[LAK on r²SCAN geometries] amorphous InGaZnO4 of low density (5.53 g/cm³), O atom (bonded to 2 In, 1 Ga and 1 Zn; 3.03 Å from the defect) at an O vacancy holding one H (charge +1; as H on metal; the missing O was bonded to 1 In, 1 Ga and 1 Zn; nearest metals Ga at 1.7 Å, Zn at 2.0 Å, In at 2.3 Å, Ga at 2.8 Å and Ga at 3.3 Å) (remark: such values missed their lab check; a learned potential made the glass; includes a lasting rearrangement of the glass): quadrupole coupling C_Q of ¹⁷O = -1.71 MHz
[r2SCAN meta-GGA] iridium monosilicide (IrSi) in Pnma, #62, nitrogen trapped by the silicon vacancy, 4 Ir neighboring N, with off-lattice displacement of host Ir: Bader charge of N = -0.83 e, Bader volume of N = 8.5 Å³
[r2SCAN meta-GGA] a-InGaZnO (In:Ga:Zn = 5:1:6), Zn atom (bonded to 4 O; 3.19 Å from the defect) at interstitial H (charge -1; as a hydroxyl; nearest metals Zn at 2.5 Å, In at 2.6 Å, In at 2.6 Å, Ga at 2.7 Å and Zn at 2.9 Å) (remark: such values missed their lab check; a learned potential made the glass; it may ionize in a larger cell; metals trap two of the electrons, and in HSE06 such forms are almost never as stable as charge +1): quadrupole coupling C_Q of ⁶⁷Zn = 18.3 MHz, field-gradient asymmetry η = 0.55
[RPBE//rev-vdW-DF2] transfer of the cyclo-CCH2CH2CHCHCH2CH2CH ligand from the Ir adatom of Ir(cyclo-CCH2CH2CHCHCH2CH2CH)* to the Ir(111) surface (remark: this method puts whole depositions too far uphill): reaction energy (each species adsorbed separately) = 1.54 eV
[ωB97M-V/SMD//B3LYP-D4] third transition state in the aqueous cleavage of the Si-Si bond of Si(SiH3)2(OH)-SiH3 (a cluster model of silicon) by NH2O⁻, 3 further explicit waters, etchant at 1 mol/L, associative path; at this point: H transfer: intrinsic atomic orbital charge on the central Si = 1.01 e, intrinsic atomic orbital charge on the leaving Si = -0.04 e
[r²SCAN-D4/SMD//B3LYP-D4] aqueous-phase hydrolysis of the Si-O linkage by H3O⁺ in the SiF3-OSi(OH)2F cluster representing SiO2, 3 additional explicit H₂O, etchant at 1 mol L⁻¹, alternative pathway (associative) rather than the lowest found (remark: this method missed its lab check; probably too high, as the hydronium must stay beside the bond): Gibbs energy barrier at 25 °C (largest rise from the reactants or any minimum reached first) = 67.9 kJ/mol
[r²SCAN + a wind-force scattering model] tungsten (W) in Im-3m, #229, exchange of a solute Ti atom with a neighboring W vacancy, hop length 2.74 Å, hop vector (0.5, 0.5, 0.5) in units of the lattice vectors a, b, c (remark: this method missed its lab check; the calculated sign isn't robust; its sign is often wrong in transition metals): electron-wind coefficient K, the wind's effective charge times the resistivity (negative if pushed along the electron flow) (current along the jump) = 27 μΩ cm
[rev-vdW-DF2] a single Ta adatom on Si(111), with one H on each top Si atom, including any reaction with the surface (remark: the same calculation in r2SCAN+rVV10 missed its lab check; it reacts with the surface, and a lower structure may well be missing): binding energy against the free atom (positive if bound) = 4.72 eV
[HSE06 ΔSCF on r²SCAN+rVV10 geometries] pristine GaN (10-10) facet, Cl atom (bonded to Ga of the surface) of reacted SiH2Cl2 (split into ClH2Si (on Ga and N) and Cl (on Ga)), coverage 1.01 × 10¹⁴ cm⁻² (remark: its lab check passed, but had no case like this; other products may be lower): core-level Cl 2p3/2 binding energy (from the vacuum level of the adsorbate-free surface, calibrated to one measured line) = 203.69 eV
[optB88-vdW//rev-vdW-DF2] the reaction CH3CHCO* + O* → CH2CHCO* + OH* on Co(0001) (remark: not checked against measurements): reaction energy (each species adsorbed separately) = 0.06 eV
[GGA-PBEsol] PbHgNa2 in Cmcm, #63, r2SCAN-relaxed structure, c < b < a: product ρλ of resistivity and mean free path (constant mean free path, along a) = 134 ×10⁻¹⁶ Ω m², product ρλ of resistivity and mean free path (constant mean free path, along b) = 29.8 ×10⁻¹⁶ Ω m², product ρλ of resistivity and mean free path (constant mean free path, along c) = 30.2 ×10⁻¹⁶ Ω m², product ρλ of resistivity and mean free path (constant mean free path, from the conductivity's mean over directions) = 40.5 ×10⁻¹⁶ Ω m²
[PBE0-D3(BJ) on r²SCAN+rVV10 geometries] hydrogenated amorphous silicon nitride (SiN:H) with 20% H (modelled as Si44N62H26), reaction Si-N + CH3OH → Si-OCH3 + H-N of one molecule with one Si-N bond, at one 1.76 Å bond picked as typical, with the attacked Si bonded to 4 N, and the leaving N to 1 H and 2 Si at angles of 103° and 121° to the bond (remark: not checked against measurements; the glass is a bond-switching model; other bonds change too): energy of the molecule beside the bond before it reacts (relative to the free gas and the empty glass) = 0.75 eV
[r²SCAN+rVV10] unsupported ultrathin film of rutile-phase TiO2 (P42/mnm) consisting of 5 cation planes parallel to (101), clean slab (remark: not checked against measurements): effective coordination number in cation layer 1 (counted from the surface, mean of both faces) = 4.35, effective coordination number in cation layer 2 (counted from the surface, mean of both faces) = 5.9, effective coordination number in cation layer 3 (counted from the surface, mean of both faces) = 5.8
[r²SCAN on r²SCAN+rVV10 geometries] α-cristobalite SiO2(101) with 4.9 single silanols per nm², C atom (in C12H34N4Zr; bonded to 3 H and C; C-C 1.52 Å) of reacted Zr(NEtMe)4 (turned into C12H34N4Zr (with H2 from the slab, on O)), coverage 0.61 per nm² (remark: other products may be lower): Bader charge of C (ground state) = -0.03 e, Bader charge of C (with the core hole, counting its charge) = -1.09 e, adsorbate's gain of Bader electrons with the core hole (which overstates the charge transfer) = 0.07
[r2SCAN meta-GGA] P42/mnm SnO2 containing 5.7×10²⁰ Mo atoms/cm³ in place of 2.08% of the Sn atoms, periodic arrangement of neutral dopant atoms, cell size and shape as in the undoped r2SCAN bulk (remark: not checked against measurements): mean linear lattice strain if the cell were freed = -0.020 %, lattice strain along c if the cell were freed = 0.024 %, lattice strain perpendicular to c if the cell were freed = -0.042 %, linear lattice strain per dopant density = -0.35 Å³, theoretical change in the band gap from the dopants' lattice strain alone = 0.005 eV
[B2GP-PLYP-D3(BJ)//ωB97X-D3(BJ)] gas-phase dissociative electron attachment e⁻ + AlCl(NHMe) → AlCl⁻ + NHMe (remark: not checked against measurements): thermochemical threshold energy at 0 K = 2.12 eV